Computed values

We ran hybrid DFT (HSE06) on RhCu5Al6(010) surface in Cmmm (18.9 Å film) and found that its calculated band gap is 0.00 eV.